Calculations on Si on V's site in SrV2O6 (C2/m) (in the growth that favours it most) with r2SCAN with HSE06 band edges (remark: The perfect crystal gains by a distortion that a defect or a carrier set off in another calculation, so it is probably unstable at 0 K, and these numbers are for the undistorted form) yield a formation energy E_f of the defect with charge +2 for a Fermi level at the top of the valence band of -0.16 eV, a formation energy E_f of the defect with charge 0 for a Fermi level at the top of the valence band of 2.56 eV and a formation energy E_f of the defect with charge -1 for a Fermi level at the top of the valence band of 3.95 eV.
With r2SCAN+rVV10 with HSE06 band edges, we obtain for Br incorporated on the Se sublattice in Se₄Tl₃V (I-43m) (in the growth that favours it most) (remark: further charges may be stable) a formation energy E_f of the defect with charge -1 for a Fermi level at the top of the valence band of 2.46 eV.
With r2SCAN+rVV10 with HSE06 band edges, we obtain for a Cd self-interstitial in ordered Cd₀.₈Zn₀.₂Se (R3m) (in the growth that favours it most) (remark: further charges may be stable) a formation energy E_f of the defect with charge +2 for a Fermi level at the top of the valence band of -1.22 eV, a formation energy E_f of the defect with charge +1 for a Fermi level at the top of the valence band of 0.29 eV and a formation energy E_f of the defect with charge 0 for a Fermi level at the top of the valence band of 1.84 eV.
With r2SCAN with HSE06 band edges, we obtain for Mn incorporated on the Zn sublattice in AlAsSZn (R3m) (in the growth that favours it most) a formation energy E_f of the defect with charge 0 for a Fermi level at the top of the valence band of 0.14 eV.
With r2SCAN with HSE06 band edges, we obtain for Al on Hf's site in Hf3SnO8 (P2) (site 1c at 0.5 0.5 0, in the growth that favours it most) a formation energy E_f of the defect with charge 0 for a Fermi level at the top of the valence band of 2.03 eV and a formation energy E_f of the defect with charge -1 for a Fermi level at the top of the valence band of 3.52 eV.
Calculations on La incorporated on the Ba sublattice in Ba₂FO₃Sc (I4mm) (site 2a at 0 0 0.28, in the growth that favours it most) with r2SCAN with HSE06 band edges (remark: further charges may be stable) yield a formation energy E_f of the defect with charge +1 for a Fermi level at the top of the valence band of -3.18 eV and a formation energy E_f of the defect with charge -1 for a Fermi level at the top of the valence band of 6.61 eV.
Calculations on Cr incorporated on the Zr sublattice in Cs₂F₆Zr (P-3m1) (in the growth that favours it most) with r2SCAN with HSE06 band edges yield a formation energy E_f of the defect with charge 0 for a Fermi level at the top of the valence band of 0.08 eV.
With r2SCAN with HSE06 band edges, we obtain for Hf on Ba's site in Ba3Hf2O7 (I4/mmm) (site 4e at 0 0 0.19, in the growth that favours it most) (remark: further charges may be stable) a formation energy E_f of the defect with charge +1 for a Fermi level at the top of the valence band of 0.00 eV.